First-principles data

BH3 adsorbed on the Mo(321) surface precovered with 7.2 × 10^14 Cl atoms/cm², supercell area of 1.11 nm²
functional: rev-vdW-DF2
remark: this method missed its lab check on clean surfaces; the layer rearranges into a higher form than its reference, and a lower one may exist
adsorption energy (negative if bound): -2.35 eV
change in adsorption energy from the clean surface (positive if weaker): 0.53 eV

Rh(hfac)(CO)2 adsorbed on Rh(111) precovered with 10.2 Si per nm², 1.57 nm² cell, hfac: hexafluoroacetylacetonate
functional: RPBE//rev-vdW-DF2
remark: the same calculation in rev-vdW-DF2 missed its lab check on clean surfaces; the surface itself rearranges
adsorption energy (negative if bound): -1.07 eV

CH3 on the TMM-covered Ru(10-15) surface (2.2 TMM nm⁻²), 1.35 nm² cell, tmm: trimethylenemethane
functional: optB88-vdW//rev-vdW-DF2
remark: the same calculation in rev-vdW-DF2 missed its lab check on clean surfaces; the layer rearranges into a lower form than its reference; the layer has a lower arrangement that the search missed; the search may have missed a lower arrangement of the layer
adsorption energy (negative if bound): -2.37 eV
change in adsorption energy from the clean surface (positive if weaker): 0.18 eV

CH3CH2I adsorbed on the (111) surface of Ir precovered with 2.5 Me-amd per nm², 1.61 nm² cell, Me-amd: N,N'-dimethylacetamidinate
functional: rev-vdW-DF2
remark: this method missed its lab check on clean surfaces
adsorption energy (negative if bound): -0.75 eV